DFT results

We ran r2SCAN shifted to the HSE06 gap on rhombohedral PuZnPO [R-3m] and found that its calculated absorption onset relative to the band gap is 0.03 eV, its energy at which direct absorption first reaches 10 per micrometre is 1.61 eV, its optical absorption coefficient for vertical transitions at a wavelength of 589 nm is 11 per μm and its maximum theoretical PV efficiency for a 0.5-micrometer-thick absorber (direct absorption only) is 30.2 %. When tetragonal La₅IrS₄ [I4/m] is calculated with r2SCAN+rVV10, the elastic shear modulus is 33.7 GPa, the elastic modulus is 88.3 GPa, the lateral contraction ratio ν is 0.31, the density is 6.52 g/cm³, the bulk modulus is 76.4 GPa and the universal anisotropy index A^U is 0.36. When NiSiAsP2 [Cm] is calculated with DFT (r2SCAN), the C46 is 8.8 GPa. When orthorhombic BiMg₃₀NiO₃₂ [Pmmm] is calculated with r2SCAN+U, the mean Bi Bader volume is 15.0 Å^3, the mean Mg Bader volume is 4.5 Å^3, the mean Ni Bader volume is 10.8 Å^3 and the mean O Bader volume is 14.2 Å^3.